compound  functional  remark  result
single Ta atom adsorbed on a free-standing 1H-MoS2 monolayer containing one substitutional Re at one Mo site  RPBE on r²SCAN+rVV10 geometries  not checked against measurements  barrier to pass through the sheet from where it lands 3.05 eV
single V atom on freestanding 1H-MoS2 monolayer with two adjacent S column vacancies (four S atoms missing)  rev-vdW-DF2 on r²SCAN+rVV10 geometries  not checked against measurements; a trap on the path costs more to leave; assumes that the spin changes freely; leaving the opening costs more  barrier to pass through the sheet from where it lands 1.56 eV
isolated Bi adatom on free-standing graphene containing a Stone-Wales defect  RPBE on r²SCAN+rVV10 geometries  not checked against measurements  barrier to pass through the sheet from where it lands 8.28 eV
Cr adatom on a free-standing 1H-MoSe2 monolayer with two neighbouring V_Se2 column vacancies, top and bottom Se missing in each  rev-vdW-DF2 on r²SCAN+rVV10 geometries  not checked against measurements; assumes that the spin changes freely; leaving the opening costs more  barrier to pass through the sheet from where it lands 0.13 eV; barrier to pass through the sheet from its deepest site 0.32 eV
Fe adatom on free-standing single-layer hexagonal BN with a four-atom vacancy (one N plus its three nearest neighbours) and 6 O-substituted rim atoms  RPBE on r²SCAN+rVV10 geometries  not checked against measurements  barrier to pass through the sheet from where it lands 0.88 eV
one Sb atom on free-standing graphene with a divacancy rebuilt as three pentagons and three heptagons  HSE06+rVV10 on r²SCAN+rVV10 geometries  not checked against measurements; assumes that the spin changes freely  barrier to pass through the sheet from where it lands 6.03 eV
single Sn atom on freestanding pristine hexagonal bilayer SiO2  rev-vdW-DF2 on r²SCAN+rVV10 geometries  not checked against measurements  barrier to pass through the sheet from where it lands 1.73 eV
single Al atom on free-standing ML 1T-TiS2 with a top-bottom S vacancy pair at the shortest possible separation  r²SCAN+rVV10  not checked against measurements; the empty opening is metastable; assumes that the spin changes freely  barrier to pass through the sheet from where it lands 1.35 eV